With DFT (r2SCAN), we obtain for Sr2OF2 in P3m1 a magnetic moment of 0.00 μB/atom.